First-principles data

With r²SCAN, we obtain for Cu$_2$MgSn$_3$S$_8$ (R$\bar{3}$m, No. 166) a frequency of the strongest IR mode of 227 cm⁻¹, an absolute infrared intensity of the most intense band of 1532 km/mol, a total intensity of the IR-active modes of 4500 km/mol and a highest polar LO phonon frequency of 364 cm⁻¹.

Calculations on BaCo3V2O8(OH)2 (R-3m) with r2SCAN+U and HSE06 yield a frequency of the strongest IR mode of 3127 cm⁻¹, an absolute infrared intensity of the most intense band of 8159 km/mol, a total intensity of the IR-active modes of 19467 km/mol and a highest polar LO phonon frequency of 3209 cm⁻¹.

With r²SCAN, we obtain for rhombohedral dysprosium oxyfluoride a frequency of the strongest IR mode of 221 cm⁻¹, an absolute infrared intensity of the most intense band of 549 km/mol, a total intensity of the IR-active modes of 1521 km/mol and a highest polar LO phonon frequency of 584 cm⁻¹.

With r²SCAN, we obtain for beta-Y$_2$NCl$_3$ a frequency of the strongest IR mode of 393 cm⁻¹, an absolute infrared intensity of the most intense band of 1071 km/mol, a total intensity of the IR-active modes of 2995 km/mol and a highest polar LO phonon frequency of 608 cm⁻¹.